Simulation summary

| compound | space group | system | method | result | measured |
|---|---|---|---|---|---|
| RuGe | Pm-3m | -1.2% uniaxial strain along [001] | PET-OMat-S (machine-learned potential) | frequency of the lowest Γ-point optical mode (negative values denote imaginary frequencies) 159.5 1/cm | - |
| MgPb3ZnTe5 | Cm | - | PBEsol | hole effective mass (harmonic mean over directions) 0.246 m_e | - |
| Nb2O5 | Pmmn | +2.25% biaxial strain in the (010) plane, other dimensions held | SevenNet-0+D3(BJ) (machine-learned potential) | E_strain 12.04 meV/atom; mean in-plane stress (negative in compression) 5.432 GPa | - |
| ordered Ga0.75Al0.25P | P3m1 | - | GFN1-xTB (tight binding) | frequency of the lowest Γ-point optical mode (negative values denote imaginary frequencies) 59.47 1/cm | - |
| NbTi4N5 | R-3m | - | PET-OMAD-S (machine-learned potential) | bulk modulus K 280 GPa | - |
| BiSb3Te6 | R3m | ε_biax = -1.5% in the (0001) plane | PBE+D3(BJ) | unit-cell edge length a 4.239 Å; cell parameter along the c axis 60.71 Å; ρ 7.066 g/cc; average nearest-neighbor distance 3.035 Å; minimum first-shell coordination distance d_min of Bi 3.048 Å; longest Bi bond length in the first coordination shell 3.220 Å | - |
| K2TaNbO6 | Fm-3m | - | HSE06 | calculated Eg 3.10 eV | KTa0.5Nb0.5O3 (alloy): band gap = 3.6 eV |
| L12-ordered NiPd3 | - | - | PET-OMat-S (machine-learned potential) | bulk modulus K 158 GPa | - |